DFT results

When Ag1 In2 Tb1 (Cmcm) is calculated with r²SCAN (remark: 4f moments left out), the net magnetic moment μ is 0.0 μB/atom. We ran r²SCAN on Ta5Ni8 (R-3m) and found that its net magnetic moment μ is 0.0 μB/atom. When O5 V2 (Cmcm) is calculated with r2SCAN+U, the net magnetic moment μ is 0.0 μB/atom. When B1 Co1 (Pnma) is calculated with BEEF-vdW, the net magnetic moment μ is 0.0 μB/atom. When Al2 C1 Mo3 (P4132) is calculated with GGA-PBEsol, the net magnetic moment μ is 0.0 μB/atom. We ran r2SCAN+rVV10 on Os1 Sb1 Te1 (P21/c) and found that its net magnetic moment μ is 0.0 μB/atom. We ran r²SCAN on Sc2 Si4 W3 (Pnma) and found that its net magnetic moment μ is 0.0 μB/atom. We ran r2SCAN+U on Ge1 Mn1 O3 (C2/c) and found that its net magnetic moment μ is 0.0 μB/atom. When Ca3 Hf2 O7 (Cmc21) is calculated with r²SCAN, the net magnetic moment μ is 0.0 μB/atom. We ran HSE06+D3 on cinnabar-type CdTe and found that its net magnetic moment μ is 0.0 μB/atom. When Ge5Te6 (C2/m) is calculated with r²SCAN, the net magnetic moment μ is 0.0 μB/atom. We ran r²SCAN on Th2Cu2Tl (Cmmm) and found that its net magnetic moment μ is 0.0 μB/atom.